First-principles data

PET-OMat-S (machine-learned potential) predicts that Cu2HgSnS4 (I-42m) (-3% biaxial strain in the (001) plane) has an energy relative to the unstrained structure of 8.901 meV atom⁻¹ and a mean biaxial stress (tension positive) of -2.196 GPa.
PET-OMat-S (machine-learned potential) predicts that Fe1 Li1 Mg1 O3 (Imm2) (+1.5% strain applied along the [001] axis) has an energy relative to the unstrained structure of 1.399 meV atom⁻¹ and a uniaxial tensile stress (negative in compression) of 3.291 GPa.
PET-OMat-S (machine-learned potential) predicts that O5 Pr2 S2 Zr2 (I4/mmm) (ε_biax = -3% in the (001) plane) has an energy relative to the unstrained structure of 19.74 meV atom⁻¹ and a mean biaxial stress (tension positive) of -6.044 GPa.
mBEEF gives Au2 Ga1 Mg1 (Fm3̄m) (ε_biax = +2.4% in the (001) plane) (remark: doubtful: the k-mesh, or the interpolation on it, may be too coarse) an energy relative to the unstrained structure of 0.570 meV atom⁻¹ and a mean biaxial stress (tension positive) of -0.530 GPa.
PET-OMat-S (machine-learned potential) gives Fe1 Ti2 (I4/mmm) (biaxially strained by +1.5% in the (110) plane, cell otherwise fixed) an energy relative to the unstrained structure of 5.878 meV atom⁻¹ and a mean biaxial stress (tension positive) of 4.310 GPa.
MACE-MPA-0+D3(BJ) (machine-learned potential) gives Na2 Nb1 O4 Tl1 (I4̄2m) (ε_biax = -1% in the (110) plane) an energy relative to the unstrained structure of 0.341 meV atom⁻¹ and a mean biaxial stress (tension positive) of -0.327 GPa.
SevenNet-l3i5 (machine-learned potential) predicts that C1 Cr2 Pt1 W1 (P4/mmm) (ε_biax = -0.5% in the (001) plane) has an energy relative to the unstrained structure of 0.979 meV atom⁻¹ and a mean biaxial stress (tension positive) of -2.518 GPa.
PET-OMAD-S (machine-learned potential) gives ordered Ba₀.₅Sr₀.₅Zr₀.₅Ti₀.₅O₃ (F4̄3m) (+4.5% strain applied along the [001] axis) an energy relative to the unstrained structure of 19.31 meV atom⁻¹ and a uniaxial tensile stress (negative in compression) of 9.804 GPa.